Q: What does r2SCAN meta-GGA give for an O atom (bonded to 1 In, 1 Ga and 2 Zn; 3.58 Å from the defect) at interstitial H (charge -1; as H on metal; nearest metals In at 1.8 Å, Zn at 2.5 Å, Ga at 2.9 Å, In at 3.1 Å and Ga at 3.1 Å) in amorphous InGaZnO4 (cooled at 3 K/ps) (remark: not checked against measurements; a learned potential made the glass; usually not the lowest form at this charge; includes a lasting rearrangement of the glass; without the cell's charged background, about 0.2 eV higher per unit of positive charge; with the core hole its sign may differ)?
A: The initial-state ΔBE(O 1s) vs. the O mean in the defect-free film is 0.20 eV and the O 1s BE shift (initial state only, same atom, defective minus pristine) is -0.27 eV.

Task: estimate the RPBE//rev-vdW-DF2 result for the reaction SiHCl3* → SiCl3* + H* on Si-terminated C54-TiSi2(111) precovered with 10.3 Cl per nm² (1.36 nm² cell) (remark: the layer has a lower arrangement that the search missed; the barrier may be too high, as the path starts above the reactants' lowest state; the surface itself rearranges; counts from the reactant's rearranged layer; the top may be too high, as its layer is in a higher form than the reactant's; may include a further rebuilding of the surface; a lower path, on which other bonds change too, may exist).
Answer: transition-state energy relative to the gas-phase reactant 2.04 eV